At the r2SCAN level, O at the Σ13 symmetric tilt grain boundary of bcc Mo with boundary plane (510) and tilt axis [001] (one solute atom per 0.76 nm²) (remark: only its sign was checked against measurements) shows a Rice-Wang change in the work of separation per solute atom (negative if embrittling) (solute at its most stable site on either fracture surface) of -1.61 eV and a change in the work of separation per area (solute at its most stable site on either fracture surface) of -0.34 J/m².
According to r2SCAN, Zr at the Cu Σ3 (112)[1-10] symmetric tilt GB (fcc) (one solute atom per 0.63 nm²) (remark: only its sign was checked against measurements) has a Rice-Wang change in the work of separation per solute atom (negative if embrittling) (solute at its most stable site on either fracture surface) of 0.27 eV and a change in the work of separation per area (solute at its most stable site on either fracture surface) of 0.07 J/m².
According to RPBE, hcp Ru (11-22)[1-100] symmetric tilt grain boundary containing P (one solute atom per 0.95 nm²) (remark: only its sign in r2SCAN was checked against measurements) has a Rice-Wang change in the work of separation per solute atom (negative if embrittling) (solute at its most stable site on either fracture surface) of -2.38 eV.